{"formula": "gaseous SiI(OMe)3", "case": "name: iodotrimethoxysilane", "xc": "CCSD(T)//ωB97X-D3(BJ)", "remark": "not checked against measurements", "vertical ionization energy [eV]": 9.56, "adiabatic ionization energy [eV]": 8.97}
{"formula": "Al(N(CH₃)₂)3I* → Al(N(CH₃)₂)2I* + N(CH₃)₂* on the Al-terminated D0₂₃ ZrAl₃(110) surface", "xc": "optB88-vdW//rev-vdW-DF2", "remark": "this method puts whole depositions too far uphill", "reaction energy (each species adsorbed separately) [eV]": -1.18}
{"formula": "2H-AlN", "case": "interstitial Si, charge state +4", "xc": "HSE06 (partly with r2SCAN force constants) + T-matrix", "remark": "not checked against measurements; the defect's scattering is probably a little low; a charged defect's resonance can depend on the cell's size; rough, as an atom is too loosely held to be harmonic", "lowest resonant phonon-scattering frequency (sharp or broad, from the scattering phase shifts) [THz]": 1.8}
{"formula": "reaction IrCp(CO)2* + O* → IrCp(CO)* + CO2* on Ir(100)", "xc": "RPBE//rev-vdW-DF2", "remark": "this method puts whole depositions too far uphill; an adsorbate's ring lies on the surface, and has nearly left its metal", "reaction energy (each species adsorbed separately) [eV]": 0.62}
{"formula": "complex of one oxygen vacancy and 2 hydrogen atoms near the a-La₂O₃/a-SiO₂ interface", "case": "a-SiO₂ side of interface 1, d = 6.0 Å", "xc": "HISS", "remark": "one site in one model; the passivant doesn't stay bonded at the defect; includes a wider rearrangement of the stack; an unsure charge correction; the same calculation in HSE06 missed its lab check", "transition level above valence band of amorphous La2O3 (+4/0) [eV]": 1.25}
{"formula": "Si at the Σ11 symmetric tilt grain boundary of bcc W with boundary plane (113) and tilt axis [11̄0]", "case": "solute coverage of one atom per 1.00 nm²", "xc": "RPBE", "remark": "only its sign in r2SCAN was checked against measurements", "Rice-Wang change in the work of separation per solute atom (negative if embrittling) (solute at its most stable site on either fracture surface) [eV]": -0.83}
{"formula": "Si–N bond cleavage in Si(NHSiH₃)(OH)₂-NHSiH₃ (a silicon nitride cluster model) by HF₂⁻ with NH₄⁺ in aqueous solution", "case": "associative alternative to the most favorable pathway found, 1 M etchant as a preformed complex, 3 added explicit waters", "xc": "ωB97M-V/SMD//B3LYP-D4", "remark": "this method missed its lab check; ωB97M-V's Si-N barriers are far below those from measured etch rates", "Gibbs energy barrier at 25 °C (largest rise from the reactants or any minimum reached first) [kJ/mol]": 49.0}
{"formula": "NH₂O⁻-induced Si–H bond rupture in Si(SiH₃)F₂-H (a molecular model of silicon) in aqueous media", "case": "plus 3 explicit H2O, etchant conc. 1 M, proceeding associatively", "xc": "LC-ωPBE-D3(BJ)/SMD//B3LYP-D4", "remark": "this method missed its lab check", "Gibbs energy barrier at 25 °C (largest rise from the reactants or any minimum reached first, even off the path) [kJ/mol]": 58.0, "log10 of the Eyring rate per bond in s⁻¹ (25 °C, 1 mol/L of etchant)": 2.6}